We ran r2SCAN on an O atom (bonded to 2 In and 2 Zn; 3.31 Å from the defect) at interstitial H (charge -1; as H on metal; nearest metals Ga at 1.6 Å, In at 2.1 Å, Zn at 2.6 Å, Zn at 3.2 Å and Zn at 3.3 Å) in amorphous InGaZnO4 (cooled at 3 K/ps) (remark: not checked against measurements; a learned potential made the glass; usually not the lowest form at this charge; includes a lasting rearrangement of the glass; without the cell's charged background, about 0.2 eV higher per unit of positive charge; with the core hole its sign may differ) and found that its initial-state O 1s core-level shift (CLS) from the mean O binding energy in the defect-free film is 0.12 eV and its defect-induced initial-state shift in the O 1s binding energy of the same atom is 0.20 eV.